Simulation summary

trigonal Te, ε_[11-20] = -0.8%, uniaxial by PBEsol+D3 -> total energy per atom referenced to zero strain 0.225 meV/atom, axial stress under uniaxial loading (tensile positive) -0.264 GPa
IrMoO5 in Amm2, +4.5% (001) biaxial strain by MACE-MPA-0 (machine-learned potential) -> total energy per atom referenced to zero strain 61.81 meV/atom, mean biaxial stress (tension positive) 14.87 GPa
SnSi7 in R3, -1.5% (11-20) biaxial strain by PET-OMat-S (machine-learned potential) -> total energy per atom referenced to zero strain 3.818 meV/atom, mean biaxial stress (tension positive) -2.144 GPa
moschelite (HgI), uniaxial [100] strain of +1.5%, laterally clamped by rev-vdW-DF2 -> total energy per atom referenced to zero strain 0.266 meV/atom, axial stress under uniaxial loading (tensile positive) 0.181 GPa
Ge3N4 in I-43d, +0.75% (111) biaxial strain by PET-OMAD-S (machine-learned potential) -> total energy per atom referenced to zero strain 1.662 meV/atom, mean biaxial stress (tension positive) 3.113 GPa
Fe2CoPt in Cmcm, +3% shear deformation between [010] and [100] by EAM (force field) -> total energy per atom referenced to zero strain 4.211 meV/atom, shear stress τ 3.882 GPa
Sc3Al2N5 in C2/m, ε_[100] = +1.5%, uniaxial by PET-OMAD-S (machine-learned potential) -> total energy per atom referenced to zero strain 2.957 meV/atom, axial stress under uniaxial loading (tensile positive) 6.285 GPa
Ge2Bi2Te5 in Cm, +1% (010) biaxial strain by PET-OMAD-S (machine-learned potential) -> total energy per atom referenced to zero strain 1.406 meV/atom, mean biaxial stress (tension positive) 0.705 GPa
GaScO3 in R-3, uniaxial [11-20] strain of +1.5%, laterally clamped by PBEsol -> total energy per atom referenced to zero strain 2.251 meV/atom, axial stress under uniaxial loading (tensile positive) 4.953 GPa
rutile TiO2 in P42/mnm, +1.5% shear deformation between [100] and [001] by PBEsol -> total energy per atom referenced to zero strain 0.859 meV/atom, shear stress τ 1.780 GPa
cuprite-type Ag2O, -0.8% (001) biaxial strain by LDA -> total energy per atom referenced to zero strain -0.023 meV/atom, mean biaxial stress (tension positive) 0.012 GPa
PtPd2Ni3Si3 in Amm2, +3.38% shear strain between [010] and [001] by MACE-MPA-0 (machine-learned potential) -> total energy per atom referenced to zero strain 2.849 meV/atom, shear stress τ 2.112 GPa
TaWSe4, freestanding sheet, +2% in-plane uniaxial strain perpendicular to the shortest lattice vector, other dimensions fixed by SevenNet-l3i5 (machine-learned potential) -> total energy per atom referenced to zero strain 3.386 meV/atom, uniaxial membrane stress (negative in compression) 1.609 N/m
KYS2 in R-3m, +1.5% (0001) biaxial strain by PBE -> total energy per atom referenced to zero strain 3.624 meV/atom, mean biaxial stress (tension positive) 1.451 GPa
GeSi2N4 in Cc, -2% (001) biaxial strain by MACE-MPA-0 (machine-learned potential) -> total energy per atom referenced to zero strain 12.76 meV/atom, mean biaxial stress (tension positive) -10.09 GPa
InGaP2 in P3m1, +4.5% (0001) biaxial strain by r2SCAN -> total energy per atom referenced to zero strain 43.75 meV/atom, mean biaxial stress (tension positive) 6.343 GPa